tetragonal CuN2P in No. 122
functional: HSE06
magnetization M: 0.0 Bohr magnetons per atom